{"compound": "cadmium beryllium telluride (CdBe4Te5)", "space_group": "Pmn21, no. 31", "method": "r2SCAN", "volume [Å3/atom]": 25}
{"compound": "yttrium oxybromide (YOBr)", "space_group": "P4/nmm, no. 129", "method": "PBE0", "volume [Å3/atom]": 22}
{"compound": "zirconium disilicide (ZrSi2)", "space_group": "Cmcm, no. 63", "system": "(021) face", "method": "r2SCAN", "specific surface energy [J m⁻²]": 1.4}
{"compound": "barium titanium sulfide (Ba2TiS4)", "space_group": "Pnma, no. 62", "method": "r2SCAN", "heat of formation [eV/atom]": -2.1}
{"compound": "wittichenite-type Cu3SbS3", "method": "r2SCAN", "net magnetic moment μ [μB/atom]": 0.0}
{"compound": "iron rhodium iridium germanide (FeRhIrGe)", "space_group": "I-4m2, no. 119", "method": "r2SCAN", "calculated VBM–CBM gap [eV]": 0.0}
{"compound": "Ta2SbSe2", "space_group": "P21/m, no. 11", "method": "r2SCAN+D3", "modulus of elasticity in shear [GPa]": 57, "tensile modulus [GPa]": 140}
{"compound": "EuZnIn12Se7S7", "space_group": "P3, no. 143", "method": "r2SCAN+rVV10", "volumetric mass density [g/cm^3]": 4.55, "energy relative to competing phases [meV per atom]": 193, "E_coh [eV/atom]": 3.36}
{"compound": "BaSr2Be2O3TeSe", "space_group": "R3, no. 146", "method": "the study of doping limits (r2SCAN, against HSE06's band edges)", "p-type Fermi-level pinning energy above the valence-band maximum [eV]": 0.02, "n-type doping limit below the conduction band minimum [eV]": -0.66}
{"compound": "gadolinium monoxide (GdO)", "space_group": "P-3m1, no. 164", "method": "r2SCAN+rVV10", "volume [Å3/atom]": 18}
{"compound": "Ca4ScGa2AlO10", "space_group": "P21/c", "method": "PBEsol", "volumetric mass density [g/cm^3]": 4.01, "energy relative to competing phases [meV per atom]": 20}
{"compound": "tantalum molybdenum sulfide (TaMoS3)", "space_group": "P21/m, no. 11", "method": "r2SCAN", "heat of formation [eV/atom]": -1.0}